Computed values

DFT-r2SCAN gives AgGaGeS4 (P1) a mean energy of the filled germanium 4s states measured from the valence band edge of -10.33 eV, a number of 4p electrons per germanium atom in filled states of 2.2, a number of 3p electrons per sulfur atom in filled states of 4.6 and a mean energy of the filled sulfur 3p states measured from the valence band edge of -2.88 eV.
DFT-r2SCAN gives the Zr-Ni compound Zr2Ni7 (C2/m) a rigidity modulus of 80.8 GPa, a modulus of elasticity in tension of 213 GPa, a Poisson's coefficient ν of 0.32, a density of 8.67 g/cm³, a bulk modulus (K) of 197 GPa and a universal anisotropy index A^U of 0.48.